First-principles data

HSE06 predicts that Rb3SbF6 (space group R3) ((0001) plane strained biaxially by -1%) has a relative change in the (0001) interplanar spacing of 1.140 %.
r2SCAN gives Ag3Cd (space group P63/mmc) ((0001) plane strained biaxially by +1.5%) a relative change in the (0001) interplanar spacing of -1.532 %.